Calculated properties

DFT (LDA) predicts that a Ga atom occupying an Al lattice site in cubic ScCu₄Al (space group F4̄3m) (1 of 4 replaced) has a density of states within about 0.4 eV of the Fermi energy of 0.278 states/eV per atom.
DFT-PBEsol predicts that the neutral Ag vacancy (site 2 of 9) in monoclinic Ag₉Cu₃Sn₄ (space group Pm) (32 atoms/cell) (remark: doubtful: the k-mesh, or the interpolation on it, may be too coarse) has a density of states within about 0.4 eV of the Fermi energy of 0.300 states/eV per atom.
HISS predicts that monoclinic HfSeTe (space group Cm) has a density of states within about 0.4 eV of the Fermi energy of 0.042 states/eV per atom.
DFT-r2SCAN predicts that neutral antisite Au on the Sn sublattice in monoclinic AgAu₃Sn (space group C2/c) (30 atoms/cell) (remark: doubtful: this method may have relaxed the cell to another structure than the given one) has a density of states within about 0.4 eV of the Fermi energy of 0.288 states/eV per atom.